Computed values

W3Gd2O12 (space group C2/c) was studied in r2SCAN+U (remark: the magnetic order is undecided), where its largest site-resolved magnetic moment equals 6.88 Bohr magnetons, its magnetization equals 0.69 T and its energy advantage of parallel spin alignment over the best alternative arrangement equals 0.0 meV per magnetic atom.